Computed values

1. Cr diffusion along the (10-12)[1-210] symmetric tilt grain boundary in hcp Ru: RPBE (remark: the same calculation in r2SCAN missed its lab check) ΔE_sub of Cr relative to the most stable Cr state there 0.00 eV, relative energy of the substitutional Cr–vacancy pair on Ru sites, referenced to the most stable Cr state there 1.50 eV, ΔE of the Cr interstitial or interstitialcy vs. the most stable Cr configuration there 2.91 eV